Calculated properties

(100) 180° domain wall in tetragonal KNbO3, under -3% biaxial strain in the plane normal to the polar axis
functional: DFT (PBEsol)
remark: not checked against measurements; the path didn't fully converge
areal energy barrier for rigid domain-wall motion by one step: 369.5 mJ/m²

the 180° domain wall on (110) in tetragonal BaTiO3, at -0.5% biaxial strain across the polar axis
functional: LDA on r2SCAN+rVV10 geometries
remark: not checked against measurements; the cell's two walls may interact; may not be converged with the cell's length
areal energy barrier for rigid domain-wall motion by one step: 31.2 mJ/m²

(100) 180° domain wall in tetragonal PbTiO3, under -1% biaxial strain in the plane normal to the polar axis
functional: LDA on r2SCAN+rVV10 geometries
remark: not checked against measurements; may not be converged with the cell's length
areal energy barrier for rigid domain-wall motion by one step: 280.9 mJ/m²

w-BN with a 180° domain wall on (10-10), IDB*, zigzag orientation, biaxial strain ε = -2% in the plane normal to [0001]
functional: r2SCAN+rVV10
remark: not checked against measurements; the path didn't fully converge
areal energy barrier for rigid domain-wall motion by one step: 1675.4 mJ/m²
activationless field for motion of the whole domain wall at 0 K: 66 MV/cm

w-GaP with a 180° domain wall on (10-10), IDB*, zigzag orientation, biaxial strain ε = -3% in the plane normal to [0001]
functional: DFT (PBEsol)
remark: not checked against measurements
areal energy barrier for rigid domain-wall motion by one step: 591.9 mJ/m²
polarization change across the domain wall: 201.2 μC/cm²